Calculated properties

| crystal | symmetry | functional | electron band mass [m_0] |
|---|---|---|---|
| Zn2SrBaO2S2 | #156 | r²SCAN | 0.27 |
| Pb3Mg2S4Se | #160 | r²SCAN | 0.65 |